Calculated properties

* NaCeVO5 (space group C2/c): r²SCAN mean Bader charge (Na) 0.91 e, mean Bader charge (Ce) 2.43 e, mean Bader charge (V) 2.26 e, mean Bader charge (O) -1.12 e
* At$_{2}$Cl (space group C2): r2SCAN+rVV10 mean Bader charge (At) 0.24 e, mean Bader charge (Cl) -0.49 e